C1 I3 Li1 N2 Sr2 (space group Fd-3m); r²SCAN; mean vibrational wavenumber of the Li sublattice: 214 cm-1; mean vibrational wavenumber of the Sr sublattice: 105 cm-1; mean vibrational wavenumber of the C sublattice: 853 cm-1; mean vibrational wavenumber of the N sublattice: 552 cm-1; mean vibrational wavenumber of the I sublattice: 70 cm-1
Ca3 Ge4 Pd4 (space group Immm); r²SCAN; mean vibrational wavenumber of the Ca sublattice: 147 cm-1; mean vibrational wavenumber of the Pd sublattice: 116 cm-1; mean vibrational wavenumber of the Ge sublattice: 161 cm-1
Ba1 Ga1 O6 Te1 (space group P-31c); r²SCAN; mean vibrational wavenumber of the Ba sublattice: 87 cm-1; mean vibrational wavenumber of the Ga sublattice: 187 cm-1; mean vibrational wavenumber of the Te sublattice: 197 cm-1; mean vibrational wavenumber of the O sublattice: 413 cm-1
Ca2 Sb2 Zn1 (space group Ibam); r2SCAN+rVV10; average phonon wavenumber: 129 cm-1; Debye temperature from the mean lattice vibrational frequency: 247 K; largest gap in the vibrational density of states (VDOS): 0 cm-1; phonon zero-point energy E_ZP: 24.0 meV/atom; specific heat at constant volume at 298 K: 0.309 J/(g K)
B4 Ir3 Zr1 (space group P6_3/m); r²SCAN; mean vibrational wavenumber of the Zr sublattice: 197 cm-1; mean vibrational wavenumber of the Ir sublattice: 140 cm-1; mean vibrational wavenumber of the B sublattice: 500 cm-1
Ba2CuUO6 (space group I4/m); r²SCAN; mean vibrational wavenumber of the Ba sublattice: 93 cm-1; mean vibrational wavenumber of the Cu sublattice: 199 cm-1; mean vibrational wavenumber of the U sublattice: 170 cm-1; mean vibrational wavenumber of the O sublattice: 343 cm-1
K2 O11 Ta4 (space group R-3c); r²SCAN; mean vibrational wavenumber of the K sublattice: 162 cm-1; mean vibrational wavenumber of the Ta sublattice: 176 cm-1; mean vibrational wavenumber of the O sublattice: 459 cm-1
Ba5 O9 Rh2 (space group P321); r²SCAN; average phonon wavenumber: 255 cm-1; Debye temperature from the mean lattice vibrational frequency: 489 K; largest gap in the vibrational density of states (VDOS): 30 cm-1; phonon zero-point energy E_ZP: 47.4 meV/atom; specific heat at constant volume at 298 K: 0.330 J/(g K)
Ru4 Si3 (space group Pnma); r²SCAN; mean vibrational wavenumber of the Ru sublattice: 190 cm-1; mean vibrational wavenumber of the Si sublattice: 302 cm-1
bixbyite holmium(III) oxide; r²SCAN; mean vibrational wavenumber of the Ho sublattice: 148 cm-1; mean vibrational wavenumber of the O sublattice: 417 cm-1
Li4 O5 U1 (space group I4/m); r²SCAN; mean vibrational wavenumber of the Li sublattice: 332 cm-1; mean vibrational wavenumber of the U sublattice: 165 cm-1; mean vibrational wavenumber of the O sublattice: 374 cm-1
Ag2 Ca1 F8 (space group I422); r²SCAN; mean vibrational wavenumber of the Ag sublattice: 200 cm-1; mean vibrational wavenumber of the Ca sublattice: 212 cm-1; mean vibrational wavenumber of the F sublattice: 293 cm-1
NaC6O2Br4 (space group P21/c); r2SCAN+rVV10; average phonon wavenumber: 514 cm-1; Debye temperature from the mean lattice vibrational frequency: 986 K; largest gap in the vibrational density of states (VDOS): 138 cm-1; phonon zero-point energy E_ZP: 95.6 meV/atom; specific heat at constant volume at 298 K: 0.475 J/(g K)
Pt5 Sr1 (space group P6/mmm); r²SCAN; mean vibrational wavenumber of the Sr sublattice: 116 cm-1; mean vibrational wavenumber of the Pt sublattice: 116 cm-1
Al2 Ba3 N4 (space group Pnna); r²SCAN; mean vibrational wavenumber of the Ba sublattice: 96 cm-1; mean vibrational wavenumber of the Al sublattice: 408 cm-1; mean vibrational wavenumber of the N sublattice: 430 cm-1
Ba1 Mg2 Sb2 (space group P-3m1); r2SCAN+rVV10; mean vibrational wavenumber of the Ba sublattice: 82 cm-1; mean vibrational wavenumber of the Mg sublattice: 208 cm-1; mean vibrational wavenumber of the Sb sublattice: 104 cm-1